First-principles data

Calculations on the complex formed by a substitutional B impurity at the Ga site and a substitutional Mn impurity at the Ga site in GaN (charge +1, spin 3/2, about C1 symmetry, nucleus: Ga with 4 N at 1.93 to 2.00 Å, 3.11 Å from the atom with the most spin) with HSE06 (remark: the isotropic part lacks core polarization) yield an A$_{iso}$(⁶⁹Ga) of 20.3 MHz and a ⁶⁹Ga anisotropic hyperfine parameter b (A∥ = a + 2b) of 1.34 MHz.